Simulation summary

- In1 N4 Sc2 Y1 in I-4m2: MACE-MPA-0 (machine-learned potential) lowest optical phonon at the zone centre (negative if imaginary) 142.1 cm⁻¹
- Ge1 Hf1 S2 in R-3m, on the lattice of HfSnS2: PET-OMat-S (machine-learned potential) lowest optical phonon at the zone centre (negative if imaginary) -30.70 cm⁻¹
- C1 Cl1 F3 in Cmc2$_{1}$, at 6 GPa: rVV10 lowest optical phonon at the zone centre (negative if imaginary) 63.65 cm⁻¹
- Re1 S3 Te1 V1 in P3m1, on the lattice of MoReS3Te: r2SCAN+D3(BJ) lowest optical phonon at the zone centre (negative if imaginary) 26.02 cm⁻¹